Calculated properties

Formula	Symmetry	Functional	Result
ordered Hg0.5Cd0.5I2	P-4m2, #115	vdW-DF-cx	density 5.68 g cm⁻³; signed distance to the hull of all other phases (positive above) 15 meV per atom
Cs2NaBiBr6	Fm-3m	r2SCAN+rVV10	density 4.46 g cm⁻³; signed distance to the hull of all other phases (positive above) 8 meV per atom; cohesive energy per atom 2.97 eV atom⁻¹